{"formula": "Tl₅InS₄", "sg": "No. 12", "case": "atomically thin sheet, layer number N = 1", "xc": "rev-vdW-DF2", "E_f [eV per atom]": -0.4}
{"formula": "Pd₇ZnSb₂As₂", "sg": "No. 12", "case": "In atom occupying a Zn lattice site, sublattice concentration 1/4", "xc": "BEEF-vdW", "remark": "doubtful: it includes the strain energy of another functional's geometry", "substitution energy E_sub [eV]": -0.5}
{"formula": "Pd₈In₂Bi", "sg": "No. 65", "case": "Zn atom occupying an In lattice site, sublattice concentration 1/6", "xc": "r²SCAN", "lattice constant a [Å]": 5.682, "b-axis length [Å]": 5.677, "cell parameter along the c axis [Å]": 11.62, "average nearest-neighbor distance at the 12-coordinate dopant site [Å]": 2.784, "lattice volume change on a per-atom basis [%]": -0.978}
{"formula": "RuAgO4", "sg": "I41/a", "xc": "OFR2", "V/N [Å³/atom]": 12}
{"formula": "InAl2NP2", "sg": "I-4m2", "case": "(100) surface, 7.5 Å film", "xc": "r²SCAN+SOC", "calculated VBM–CBM gap [eV]": 1.0}
{"formula": "orthorhombic PtGe", "case": "(110) slab, t_film = 7.8 Å", "xc": "PBEsol", "vacuum work function [eV]": 4.8}
{"formula": "BiSeO₃Cl", "sg": "No. 19", "case": "Sb atom occupying a Se lattice site, sublattice concentration 1/4", "xc": "r²SCAN", "total spin moment m_s of the cell [Bohr magnetons]": 1, "maximum atom-resolved spin moment [Bohr magnetons]": 0.165}
{"formula": "Mg₂NiS₄", "sg": "No. 65", "xc": "LDA", "V/N [Å³/atom]": 18}
{"formula": "Y2CoNiO6", "sg": "R-3", "case": "Mg substituting for Ni, 1 in 4", "xc": "HSE06", "lattice constant a [Å]": 5.392, "cell parameter along the c axis [Å]": 12.56, "average nearest-neighbor distance at the 6-coordinate dopant site [Å]": 2.019, "lattice volume change on a per-atom basis [%]": 0.178}
{"formula": "Ca₂Mg₃Ga", "sg": "No. 166", "case": "Si atom occupying a Ga lattice site, with 12.5% silicon", "xc": "HSE06", "near-Fermi-level density of states (DOS, window half-width ≈ 0.4 eV) [states/eV per atom]": 0.513}
{"formula": "Pd3Ag2Sn", "sg": "Cmmm", "case": "(010) surface, 12.3 Å film", "xc": "r²SCAN", "mean distance to the closest neighbouring atom [Å]": 2.748, "film thickness (nucleus to nucleus) [Å]": 10.66, "shortest interatomic contact [Å]": 2.651}
{"formula": "Hf4AuZnC2", "sg": "P-6m2", "xc": "HSE06", "calculated VBM–CBM gap [eV]": 0.0}
{"formula": "VTaO₄", "sg": "No. 12", "xc": "PBEsol+DMFT", "largest local d moment surviving at long times in the paramagnet [Bohr magnetons]": 1.929, "largest instantaneous d-electron local moment [Bohr magnetons]": 2.134}
{"formula": "HfZr2MoC4", "sg": "C2/m", "xc": "HSE12", "calculated VBM–CBM gap [eV]": 0.0}
{"formula": "Y5S6", "sg": "C2/m", "case": "(010) surface, 11.5 Å film", "xc": "LDA", "vacuum work function [eV]": 3.2}
{"formula": "Ni₃Fe", "sg": "No. 194", "case": "(0001) slab, t_film = 8.0 Å", "xc": "r²SCAN+rVV10", "net spin moment [μB/atom]": 1.3}
{"formula": "Ti2SnPtS8", "sg": "P3m1", "case": "neutral Ti vacancy (site 2 of 2), 36-atom cell, from the pure elements", "xc": "HSE06", "remark": "doubtful: it includes the strain energy of another functional's geometry", "E_f [eV]": 5.8}
{"formula": "In₂VO₅", "sg": "No. 63", "xc": "MVS", "net spin moment [μB/atom]": 0.1}
{"formula": "Ta₂CN", "sg": "No. 187", "case": "(112̄0) slab, t_film = 4.5 Å", "xc": "HSE06", "calculated VBM–CBM gap [eV]": 0.0}
{"formula": "InGaSe₃", "sg": "No. 9", "case": "(010) slab, t_film = 11.9 Å", "xc": "PBEsol", "surface energy per unit area [J/m2]": 0.3}
{"formula": "FeCr₂S₄", "sg": "No. 12", "case": "(001) slab, t_film = 15.3 Å", "xc": "r²SCAN", "mean distance to the closest neighbouring atom [Å]": 2.269, "film thickness (nucleus to nucleus) [Å]": 15.63, "shortest interatomic contact [Å]": 2.221}
{"formula": "LiAg₂NbSe₄", "sg": "No. 111", "xc": "HSE12", "calculated width of the largest electronic gap close to E_F [eV]": 2.332, "calculated energy gap between occupied and unoccupied states [eV]": 2.332}
{"formula": "ZrW₄Mo₅", "sg": "No. 123", "xc": "EAM (force field)", "remark": "without LO-TO splitting", "highest phonon wavenumber at q = 0 (without LO–TO splitting) [1/cm]": 242}
{"formula": "YAuSi", "sg": "No. 187", "case": "(112̄0) slab, t_film = 6.4 Å", "xc": "r²SCAN+SOC", "near-Fermi-level density of states (DOS, window half-width ≈ 0.2 eV) [states/eV per atom]": 0.562}